Computed values

compound & space group & system & experiment & functional & remark & result \\
\hline
Ti₅In₄Ga(110) surface & P4/mmm & d_slab = 6.2 Å & - & HSE06 & - & density of electronic states g(E) within roughly 0.2 eV on either side of the Fermi level 0.773 states/eV per atom \\
Ba8RhPtAg2 & P2/m & neutral Rh interstitial, 24-atom cell, from the pure elements & - & MACE-MPA-0 (machine-learned potential) & - & formation energy E_f 0.26 eV \\
LiFeCl₄ & I-4 & - & - & r²SCAN & - & largest local spin magnetic moment μ_spin 3.906 Bohr magnetons \\
Ba₂PtNi(11-20) surface & R3m & d_slab = 4.3 Å & - & r²SCAN & - & magnetic moment per atom 0.26 μ_B/atom \\
Cd₆HgSe₇ & R3m & magnesium substitutional on cadmium (site 4 of 6), 1-in-18 replacement & - & r2SCAN+SOC & doubtful: it includes the strain energy of another functional's geometry & substitution energy -1.39 eV \\
Cd₂Zn₂S₃Se & P3m1 & - & - & Stillinger-Weber (force field) & - & average volume per atom 23.0 Å³ per atom \\
Cu₄AlGa₃Te₈ & C2 & - & - & r²SCAN & - & average volume per atom 27.4 Å³ per atom \\
AgSn₄Sb₅ & I4/mmm & neutral tin-on-silver antisite defect, calculated in a cell of 50 atoms & - & rSCAN & - & density of electronic states g(E) within roughly 0.4 eV on either side of the Fermi level 0.436 states/eV per atom \\
Ag₃Sn(0001) surface & P6₃/mmc & d_slab = 9.5 Å & - & LDA & doubtful: it includes the strain energy of another functional's geometry & specific surface energy 0.90 J/m² \\
MnVSe3 & Pm & neutral Se vacancy (next to 3 Mn and 1 V), 30-atom cell & - & HSE06 & doubtful: the cells may be in different spin or electronic states, so their differences needn't come from the stated change & net spin magnetisation per cell 0.005 Bohr magnetons \\
KInSbH & R3m & - & - & LMBJ & - & calculated band-gap energy 1.56 eV \\
Ga₇AlTe₄Se₄ & P3m1 & lead substitutional on gallium (site 5 of 7), 1-in-21 replacement & - & optB86b-vdW & doubtful: it includes the strain energy of another functional's geometry & substitution energy 1.50 eV \\
LaGa₂Al₂ & I4/mmm & lutetium substitutional on lanthanum, 1-in-9 replacement & - & PET-MAD-S 1.6 (machine-learned potential) & - & substitution energy 1.28 eV \\
HfFe6Ga6 & Immm & neutral Ga vacancy (site 2 of 3), 26-atom cell & - & HSE06 & - & density of electronic states g(E) within roughly 0.4 eV on either side of the Fermi level 0.345 states/eV per atom; spin polarization near the Fermi level -13.93 %; net spin magnetisation per cell 31.72 Bohr magnetons; largest local spin magnetic moment μ_spin 3.029 Bohr magnetons \\
Zr₃SnN & Cmcm & - & - & r²SCAN & - & density of electronic states g(E) within roughly 0.2 eV on either side of the Fermi level 0.420 states/eV per atom \\
MgPd3O6 & Cmmm & neutral O vacancy (3-fold site), 40-atom cell, from the pure elements & - & SOGGA & - & formation energy E_f 2.08 eV \\
NaLa₂C₃O₉F & P-6m2 & boron substitutional on carbon (site 1 of 2), 1-in-9 replacement & - & HSE06 & - & calculated largest energy gap near the Fermi level 4.864 eV; calculated HOMO-LUMO energy gap ΔE_HL 1.352 eV; net spin magnetisation per cell 1 Bohr magnetons; largest local spin magnetic moment μ_spin 0.246 Bohr magnetons \\
MnNiSeS₃ & Cm & - & - & rev-vdW-DF2 & - & calculated band-gap energy 0.00 eV \\
Cs₂SrSn₂S₄ & C2/m & aluminum substitutional on tin, 1-in-6 replacement & - & HSE06 & doubtful: it includes the strain energy of another functional's geometry & substitution energy -0.46 eV \\
V3Mo & Cmcm & (001) surface, 8.6 Å film & - & vdW-DF3-opt2 & - & E_vac − E_F 4.91 eV \\
NdSc3O8 & Cm & - & - & PBEsol+U & - & largest local spin magnetic moment μ_spin 2.843 Bohr magnetons \\
Co₃Pd & - & (0001) film, ~8 Å thick & - & LDA & - & magnetic moment per atom 1.38 μ_B/atom \\
HfVO4 & P2/c & - & - & MACE-MPA-0 (machine-learned potential) & - & lowest zone-center optical phonon frequency (negative if imaginary) 70.99 cm-1 \\
Sr2Au7Zn & P-4m2 & neutral Sr vacancy, 30-atom cell & - & r²SCAN & - & density of electronic states g(E) within roughly 0.4 eV on either side of the Fermi level 0.349 states/eV per atom \\
Si₇GeSn₆ & Imm2 & neutral tin-on-silicon antisite defect (site 5 of 7), calculated in a cell of 28 atoms & - & HSE03 & - & calculated HOMO-LUMO energy gap ΔE_HL 0.136 eV \\
ZrTi3N4 & I4/mmm & B substituting for N (next to 4 Ti and 2 Zr), 1 in 16 & - & r²SCAN & - & lattice parameter a 4.364 angstrom; lattice parameter c 8.682 angstrom; doped-site bond distance d_avg, averaged over the 6 nearest neighbours 2.169 angstrom; ΔV/V (per-atom volumes) 1.161 % \\
Sc2S3 & R-3c & - & Sc2S3 (Fddd): band gap = 2.78 eV & EV93 & - & calculated band-gap energy 1.85 eV \\
Y₆RhZn & C2/m & - & - & HISS & - & density of electronic states g(E) within roughly 0.4 eV on either side of the Fermi level 0.825 states/eV per atom \\
CsNa₅As₂ & P3m1 & - & - & r²SCAN & - & onset of the high-absorption region (α ≥ 10/μm) 1.718 eV; 589 nm reflectivity 29.25 %; refractive index at a wavelength of 589 nm 2.885; k at 589 nm 1.104; refractive index at a wavelength of 193 nm 0.817; k at 193 nm 1.317 \\
BaTaIr & P4/nmm & - & - & r²SCAN & - & average volume per atom 27.8 Å³ per atom \\
Ru₃RhAl₄ & I4/mmm & - & - & GGA-PBEsol & - & density of electronic states g(E) within roughly 0.4 eV on either side of the Fermi level 0.610 states/eV per atom \\
MnAl2Si & P63/mmc & Zn substituting for Al, 1 in 16 & - & HSE06 & - & substitution energy 0.72 eV \\